Calculated properties

Compound & Space group & Method & Remark & Result \\
\hline
PrTmS3 & P21/m & r2SCAN & - & G 41.0 GPa; E-modulus 106 GPa; ν 0.29; theoretical density 5.86 g/cm^3; bulk modulus B 82.3 GPa; Ranganathan–Ostoja-Starzewski anisotropy index 0.16 \\
tetragonal MnLu2O2Se2 & P-4m2 & r2SCAN & - & E above hull 41 meV/atom; cohesive energy 5.86 eV per atom; theoretical density 7.75 g/cm^3 \\
trigonal CrVC & P3m1 & r2SCAN & - & reflectance at 450 nm 57 %; reflectance at 550 nm 60 %; reflectance at 633 nm 59 %; reflectance at 650 nm 59 % \\
triclinic Cr3Co3Sb2O16 & P1 & r2SCAN+U & - & 5p orbital population per Sb atom (occupied states) 1.0; antimony 5p band centre (filled states only, valence band top at zero) -5.52 eV; 2p orbital population per O atom (occupied states) 4.9; oxygen 2p band centre (filled states only, valence band top at zero) -3.38 eV \\
triclinic CrZnBi2O6 & P1 & HSE06 & - & largest magnitude of the magnetisation integrated over one Cr-centred atomic sphere 1.64 μ_B \\
orthorhombic V3Fe2O8 & Cmc21 & r2SCAN+U shifted to the HSE06 gap & - & long-wavelength refractive index 2.56; high-frequency dielectric constant 6.53; RI at 589 nm 2.81; birefringence in the long-wavelength limit 0.552; birefringence value (Δn) at λ = 589 nm 0.825; threshold energy for direct absorption of 1 per micrometer 1.73 eV \\
orthorhombic CuTi3O & Cmcm & r2SCAN & - & G 93.7 GPa; E-modulus 238 GPa; ν 0.27; theoretical density 5.71 g/cm^3; bulk modulus B 172 GPa; Ranganathan–Ostoja-Starzewski anisotropy index 0.12 \\
tetragonal Sc8Sb & I4/mmm & r2SCAN & - & average Bader volume per Sc atom 20.7 Å³; average Bader volume per Sb atom 40.0 Å³ \\
monoclinic Ba4NaB10O18ClF2 & P21/c & r2SCAN & - & ΔHf -2.92 eV per atom \\
cubic RhRuMnV & F-43m & r2SCAN & - & average Bader volume per V atom 9.4 Å³; average Bader volume per Mn atom 10.2 Å³; average Bader volume per Ru atom 17.5 Å³; average Bader volume per Rh atom 17.4 Å³ \\
Sc5Pt2Ga5 & C2/m & r2SCAN & - & interband ε2 averaged over 800–2500 nm 33 \\
tetragonal FeBaB & P4/nmm & r2SCAN+rVV10 & metallic, and in good metals electrons carry most of the heat & B/G 2.12; P-wave velocity VP 3.47 km s⁻¹; transverse sound velocity 1.87 km s⁻¹; Debye-averaged speed of sound 2.09 km s⁻¹; Debye temperature θD 221 K; κL,min 0.51 W/(m·K) \\
orthorhombic MoCuTeO6 & P21212 & r2SCAN+rVV10 & - & hole mass along the b-axis 2.5 m₀; a-axis hole effective mass 7.0 m₀; hole mass parallel to the c-axis 30 m₀ \\
rhombohedral InYK2Cl6 & R3 & r2SCAN+rVV10 shifted to the HSE06 gap & - & long-wavelength refractive index 1.73; high-frequency dielectric constant 2.99; RI at 589 nm 1.77; birefringence in the long-wavelength limit 0.011; birefringence value (Δn) at λ = 589 nm 0.010; νd 23 \\
tetragonal Au3CuTi4 & P4mm & r2SCAN & - & average Bader volume per Ti atom 12.6 Å³; average Bader volume per Cu atom 15.3 Å³; average Bader volume per Au atom 21.3 Å³ \\
monoclinic PuRb2CsI8 & P2/m & HSE06 & - & calculated energy gap 0.00 eV \\
tetragonal Y2S & P4/nmm & r2SCAN+rVV10 & - & mean atomic volume 25.6 A^3/atom \\
orthorhombic ZnZr2Sc & Immm & r2SCAN & - & Sc 3d PDOS at EF (states/eV/Sc atom) 0.97; Zr 4d PDOS at EF (states/eV/Zr atom) 0.89; Zn 3d PDOS at EF (states/eV/Zn atom) 0.014 \\
tetragonal ScGdSi & I4/mmm & r2SCAN & - & m(Gd) 7.32 μ_B; m(Sc) 0.19 μ_B; m(Si) -0.11 μ_B \\
rhombohedral MnBr2 & R-3m & r2SCAN+U+rVV10 & - & total magnetic moment per atom 0.00 μB/atom \\
orthorhombic SnZnLa2S5 & Cmc21 & r2SCAN & - & zz component of the Zn electric-field-gradient tensor in its principal axis system 4.50 ×10²¹ V/m²; Zn-site field-gradient asymmetry parameter 0.16; absolute value of the nuclear quadrupole coupling constant of zinc 13.3 MHz; highest nuclear quadrupole resonance frequency of zinc 3.96 MHz; zz component of the Sn electric-field-gradient tensor in its principal axis system -1.84 ×10²¹ V/m²; Sn-site field-gradient asymmetry parameter 0.12 \\
hexagonal Co3HfSi2 & P6/mmm & r2SCAN & - & mean atomic volume 12.4 A^3/atom \\
Sr4Fe6O13 & Iba2 & HSE06 & - & largest magnitude of the magnetisation integrated over one Fe-centred atomic sphere 3.85 μ_B; largest magnitude of the magnetisation integrated over one O-centred atomic sphere 0.22 μ_B \\
orthorhombic In2NiSc5 & Pbam & r2SCAN & - & density of states at the Fermi level 0.71 per eV per atom \\